Simulation summary

PBEsol run on wurtzite InAs [P63mc], (10-10) surface, 7.4 Å film finished: surface formation energy = 0.46 J/m^2; vs experiment: InAs (F-43m): surface energy = 0.43 J/m² (single crystal, (110) face, indentation)
LDA run on OSTi2 [Imm2, no. 44], (0 1 0) surface, 12.2 Å thick layer (remark: doubtful: the cells may differ in a second way, such as a distortion that only some of them made, so their differences needn't come from the stated change) finished: work function Φ = 3.55 eV
PBE run on GaHf2 [I4/mcm, no. 140], (1 0 1) surface, 8.3 Å thick layer finished: surface formation energy = 1.81 J/m^2
PBE+rVV10L run on AsP [C2, no. 5], 2D slab, 1 layer thick (remark: doubtful: it includes the strain energy of another functional's geometry) finished: formation energy = 0.14 eV per atom
rev-vdW-DF2 run on SeTe3WZr [P3m1, no. 156], neutral missing W atom (V_W), 24-site supercell finished: density of electronic states g(E) within roughly 0.4 eV on either side of the Fermi level = 0.673 states/eV per atom
r2SCAN+D3(BJ)-ATM run on Ta2VSi3C6 [P3m1], N substituting for C (next to 3 Si and 1 V), 16.7% N finished: density of electronic states g(E) within roughly 0.4 eV on either side of the Fermi level = 0.343 states/eV per atom, near-E_F spin polarization = 19.30 %, total spin moment per cell = 1.384 Bohr magnetons, largest on-site spin moment = 0.951 Bohr magnetons
PBEsol run on zinc-blende GaAs [F-43m], (110) surface, 4.0 Å film finished: surface formation energy = 0.56 J/m^2; vs experiment: surface energy = 0.86 J/m² (zinc-blende, (110) face)
LAK run on SnSi5C6 [Cm], neutral C vacancy (site 3 of 6), 36-atom cell, from the pure elements (remark: doubtful: it includes the strain energy of another functional's geometry) finished: formation enthalpy = 5.06 eV
PBE run on B27 SiTi, (1 0 0) surface, 13.1 Å thick layer finished: surface formation energy = 2.32 J/m^2
MS2 run on Bi2BrCl5, sheet (remark: doubtful: it includes the strain energy of another functional's geometry) finished: formation energy = -0.97 eV per atom
PBEsol run on GeO8Si2Sn [P1, no. 1] finished: average electron effective mass = 0.62 m_0
LDA run on Fe3Ni2 [R-3m, no. 166], (0001) surface, 4.1 Å thick layer finished: work function Φ = 4.53 eV
r2SCAN+rVV10 run on CdHg3MgS5 [Imm2, no. 44] finished: calculated widest gap in the density of states around E_F = 0.691 eV, calculated energy of the lowest unoccupied state relative to the highest occupied state = 0.691 eV
r²SCAN run on CoNiRu2 [Pmmm, no. 47], Fe atom occupying a Ru lattice site (Fe_Ru), 12.5% Fe substitution finished: density of electronic states g(E) within roughly 0.4 eV on either side of the Fermi level = 1.131 states/eV per atom, near-E_F spin polarization = -4.38 %, total spin moment per cell = 12.67 Bohr magnetons, largest on-site spin moment = 3.115 Bohr magnetons
PBE run on Cu3InO2 [R-3m, no. 166], Zn atom occupying a Cu lattice site (Zn_Cu), substitution level 1/12 (remark: doubtful: it includes the strain energy of another functional's geometry) finished: substitutional energy = -0.11 eV
PBE run on HfO8Ti2Zr [I-4m2, no. 119], (1 0 0) surface, 6.8 Å thick layer finished: mean nearest-neighbour (NN) spacing = 1.869 angstrom, separation of the film's two opposite outermost atomic planes = 5.878 angstrom, shortest interatomic distance = 1.788 angstrom
PBEsol run on Ir2P3RuSc3 [Amm2, no. 38], As atom occupying a P lattice site (As_P) (next to 4 Ir, 2 Ru and 3 Sc), 8.33% As substitution finished: cell parameter a = 3.817 angstrom, lattice parameter b = 11.01 angstrom, c lattice constant = 6.355 angstrom, mean dopant-site bond length (CN = 9) = 2.602 angstrom, relative change in mean atomic volume = 0.802 %
PBEsol run on B1 INa finished: calculated energy band gap = 3.61 eV; vs experiment: band gap = 5.9 eV
PBE+D3(BJ) run on Ag2LiZn [P4/mmm, no. 123] (remark: doubtful) finished: density of electronic states g(E) within roughly 0.4 eV on either side of the Fermi level = 0.316 states/eV per atom
PBE run on NiAl2 [Immm], (001) surface, 12.0 Å film finished: surface formation energy = 1.59 J/m^2
PBE+D3(BJ) run on ordered In0.75Ga0.25Se [P3m1, no. 156], neutral missing Ga atom (V_Ga), 32-atom supercell, elemental reference states finished: formation enthalpy = 2.22 eV
PBEsol+D3(BJ) run on Ga2S2Se [Imm2, no. 44], (1 0 0) surface, 3.7 Å thick layer finished: ionisation energy = 6.10 eV
PBE run on AuMg5 [R32, no. 155], neutral Au on the Mg site (Au_Mg) (next to 3 Au and 9 Mg), Mg-rich environment, 24 atoms per supercell finished: formation enthalpy = 0.10 eV
rSCAN run on Ge3N4 [P31c] finished: calculated widest gap in the density of states around E_F = 2.450 eV, calculated energy of the lowest unoccupied state relative to the highest occupied state = 2.450 eV